Computed values

- RuCo<sub>4</sub>Si<sub>10</sub> (C2/m, #12), Fe atom occupying a Co lattice site (site 1 of 2), substituted fraction x = 1/8: DFT (PBE) substitution energy 0.56 eV
- ordered SnGe<sub>0.5</sub>Si<sub>1.5</sub>N<sub>4</sub> (Imm2, #44), neutral antisite Si on the Sn sublattice, pure-element reservoirs, 28-atom supercell: DFT (PBE) formation energy -3.41 eV
- Pt2Mo-type VNi<sub>2</sub>(001) surface (Immm, #71), 11.3 Å slab: SevenNet-l3i5 (machine-learned potential) surface energy 2.62 J/m²
- Zn3STe2 (P3m1): HSE06@PBE theoretical band gap 1.23 eV
- In<sub>2</sub>GaSe<sub>3</sub> (Cm, #8): PBE+D3(BJ) formation energy -0.49 eV per atom
- BN, sheet: optB86b-vdW ionization energy 5.93 eV
- monoclinic HfO2 (P21/c), (001) surface, 10.5 Å film: HSE06@PBE ionization energy 8.45 eV
- pseudocubic CdIn<sub>2</sub>Se<sub>4</sub>: hybrid DFT (HSE06) theoretical band gap 1.73 eV; vs measured: band gap 1.55 eV (α, indirect, photoconductivity)
- Sb<sub>2</sub>S<sub>3</sub>, I atom occupying a S lattice site (6-fold site) in a sheet, -0.5% in-plane biaxial strain, 16.7% I doping: PBE+D3 (remark: doubtful) work function 5.01 eV
- cubic ZnS, neutral S vacancy defect, Zn-rich limit, 32-atom supercell: DFT (PBE) formation energy 1.99 eV
- cubic RuTe<sub>2</sub>, neutral Ru vacancy defect, 24-atom host supercell: DFT (PBEsol) density of states within about 0.4 eV of the Fermi level 0.399 states/eV per atom
- Tl<sub>2</sub>SiF<sub>6</sub> (Fm-3m, #225), Pb atom occupying a Tl lattice site, substituted fraction x = 1/8: PBE0@PBE theoretical widest gap near the Fermi level 4.440 eV, theoretical gap between filled and empty levels 1.750 eV, net spin moment of the cell 1 μB, largest spin moment on one atom 0.213 μB
- ZrMoS<sub>4</sub> (Pmmn, #59): DFT (PBEsol) density of states within about 0.4 eV of the Fermi level 0.572 states/eV per atom
- PtNiGeSi (P21/m), neutral Ge-on-Pt antisite, 32-atom cell: AM05 density of states within about 0.4 eV of the Fermi level 0.383 states/eV per atom
- ordered Ga<sub>0.75</sub>Al<sub>0.25</sub>P (Amm2, #38), N atom occupying a P lattice site (next to 4 Ga), substituted fraction x = 1/16: vdW-DF-C09 theoretical widest gap near the Fermi level 0.859 eV, theoretical gap between filled and empty levels 0.859 eV
- matlockite (PbFCl), (100) surface plane, 4.1 Å slab: DFT (LDA) (remark: doubtful: it includes the strain energy of another functional's geometry) surface energy 0.34 J/m²
- Ba<sub>3</sub>PbS<sub>2</sub>O<sub>10</sub> (Cm, #8): SevenNet-l3i5 (machine-learned potential) formation energy -2.13 eV per atom
- ordered In<sub>0.2</sub>Ga<sub>0.6</sub>Al<sub>0.2</sub>P<sub>0.8</sub>As<sub>0.2</sub> (Cm, #8): PET-OMat-S+D3(BJ) (machine-learned potential) bulk modulus 76 GPa
- SnSb<sub>2</sub>S<sub>2</sub>Te<sub>2</sub> (R-3m, #166), neutral antisite Sn on the Te sublattice, 28-atom host supercell: DFT (LDA) density of states within about 0.4 eV of the Fermi level 0.365 states/eV per atom
- Na<sub>6</sub>GeSe (P-6m2, #187), neutral Na vacancy defect (11-fold site), 24-atom host supercell: DFT (PBEsol) mean outward shift of the defect site's first shell of neighbours -0.281 Å, largest shift of a host atom 0.942 Å
- nevskite (BiSe), neutral C interstitial, Bi-rich limit, 36-atom supercell: DFT (LDA) (remark: doubtful: it includes the strain energy of another functional's geometry) formation energy 4.88 eV
- ordered Sn<sub>0.125</sub>Si<sub>0.375</sub>Ge<sub>0.5</sub> (P1, #1): DFT (r2SCAN) lattice constant a 4.014 Å, lattice constant b 6.958 Å, lattice constant c 6.971 Å
- ordered InSe<sub>0.5</sub>S<sub>0.5</sub> (Cm, #8), sheet, 2-layer-thick film: r2SCAN+D3(BJ) mean distance to the nearest neighbour 2.580 Å, height between the outermost atoms 7.851 Å, mean spacing of the layers 4.697 Å
- stishovite (SiO2) (P42/mnm), B substituting for Si, 1 in 8: DFT (r2SCAN) lattice constant a 4.230 Å, lattice constant c 2.650 Å, mean distance from the doped site to its 6 nearest neighbours 1.920 Å, change in volume per atom 1.361 %
- cubic BaF2 (Fm-3m), (111) surface, 14.5 Å film: DFT (PBE) ionization energy 7.23 eV
- LiCl(11-20) surface (P6<sub>3</sub>mc, #186), 9.8 Å slab: PET-MAD-S 1.6 (machine-learned potential) surface energy 0.24 J/m²
- Sc<sub>2</sub>In<sub>3</sub>AlN<sub>6</sub> (Pm, #6), Si atom occupying an In lattice site (site 2 of 3), substituted fraction x = 1/6: DFT (r2SCAN) lattice constant a 5.513 Å, lattice constant b 3.176 Å, lattice constant c 7.924 Å, mean distance from the doped site to its 6 nearest neighbours 2.164 Å, change in volume per atom -0.185 %
- Al<sub>4</sub>InGaSe<sub>6</sub>, sheet: DFT (PBE) mean distance to the nearest neighbour 2.473 Å, height between the outermost atoms 4.970 Å, lattice constant a 6.638 Å, mean distance from In to its 4 nearest neighbours 2.685 Å, mean distance from Al to its 4 nearest neighbours 2.494 Å
- Hf<sub>5</sub>CN<sub>4</sub> (R-3m, #166), neutral N vacancy defect (site 1 of 2), pure-element reservoirs, 30-atom supercell: SevenNet-0 (machine-learned potential) formation energy 3.52 eV
- ordered Mg<sub>0.25</sub>Zn<sub>0.75</sub>O (Amm2, #38), Bi atom occupying a Mg lattice site, substituted fraction x = 1/4: DFT (PBEsol) lattice constant a 3.303 Å, lattice constant b 7.798 Å, lattice constant c 7.943 Å, mean distance from the doped site to its 4 nearest neighbours 2.243 Å, change in volume per atom 3.175 %
- TiSe (Pnma, #62): DFT (PBE) density of states within about 0.2 eV of the Fermi level 0.531 states/eV per atom
- rock salt AgCl(001) surface, 5.6 Å slab: PBE0@PBE electron affinity 3.75 eV; vs measured: AgCl (Fm-3m): electron affinity 3 eV